When YScSb2 (space group P4/mmm) is calculated with DFT (r2SCAN), the ΔEf is -1.22 eV per atom.

When Na20Sr6P3 (space group P-3) is calculated with DFT (r2SCAN), the ΔEf is -0.26 eV per atom.

We ran DFT (r2SCAN) on RaMoO4 (space group I4_1/amd) and found that its ΔEf is -2.67 eV per atom.

When antiperovskite Ni3InN is calculated with DFT (r2SCAN), the ΔEf is -0.14 eV per atom.